DFT-r2SCAN predicts that Mo substituting for Cu in chalcopyrite CuGaSe2 in I-42d (1 in 8) has a calculated gap between filled and empty levels of 0.000 eV.
PBEsol+U gives a neutral vacancy on the magnesium sublattice (site 2 of 2) in CrMgO$_{4}$ in #12 (supercell of 24 atoms) a calculated gap between filled and empty levels of 0.041 eV.
DFT (LDA) predicts that PdCuGaO4 in Imma has a calculated gap between filled and empty levels of 0.178 eV.
DFT-HSE06 predicts that Fe substituting for Mn in In2MnZnF6 in Fm-3m (1 in 4) has a calculated gap between filled and empty levels of 3.034 eV, a net spin moment of the cell of 19 μB and a largest spin moment on one atom of 4.641 μB.